Computed values

Zr2PtNi2 (100) surface [P4/mbm, No. 127], 3.4 Å film by DFT-r2SCAN => average nearest-neighbor distance 2.544 angstrom, height difference between the highest and lowest nuclei in the film 2.061 angstrom, minimum nearest-neighbour distance 2.496 angstrom
La6AgGa (100) surface [I4/mmm, No. 139], 5.3 Å film by DFT-r2SCAN => average nearest-neighbor distance 3.223 angstrom, height difference between the highest and lowest nuclei in the film 3.143 angstrom, minimum nearest-neighbour distance 3.133 angstrom
LaZrNi4Ga2 [P-6m2, No. 187], Pb_{Ga}, 1 in 8 by DFT-r2SCAN => cell length a 4.163 angstrom, lattice parameter c 8.767 angstrom, mean dopant–neighbour distance over the 6 closest atoms 2.597 angstrom, per-atom volume change ΔV/V0 1.877 %
CdZnSSe [R3m], neutral Zn vacancy (site 2 of 4), 48-atom cell, from the pure elements by DFT-PBEsol (remark: doubtful) => defect formation energy 3.68 eV
VFe2PdPt5 [Fmm2, No. 42] by MACE-MPA-0 (machine-learned potential) => bulk modulus K 223 GPa
monoclinic Na3ScF6 (001) surface, 16.2 Å film by DFT-r2SCAN => valence band maximum below the vacuum level 7.92 eV
TaPtCuZn [F-43m, No. 216], Mn_{Pt}, 1 in 8 by DFT-HSE06 => substitution energy E_sub 3.98 eV
Tl5BiTe4, (110) slab, about 9 Å thick (on the ordered crystal's own axes), with In for the outermost Tl by HSE12s => conduction band minimum below the vacuum level 3.71 eV
TaWSi (010) surface [Ima2, No. 46], 9.0 Å film by DFT-r2SCAN => average nearest-neighbor distance 2.542 angstrom, height difference between the highest and lowest nuclei in the film 7.576 angstrom, minimum nearest-neighbour distance 2.424 angstrom
RbK2Ag3Sb2 [R-3m], Zn substituting for Ag, 1 in 12 by DFT-PBEsol (remark: doubtful) => substitution energy E_sub 0.57 eV
CsAlH2 (100) surface [Cmcm, No. 63], 14.8 Å film by vdW-DF => valence band maximum below the vacuum level 1.99 eV
MgYAl [P31m, No. 157], Ga_{Al} (next to 3 Mg and 6 Y), 1 in 9 by DFT-PBEsol => DOS within ~0.4 eV of EF 0.392 states/eV per atom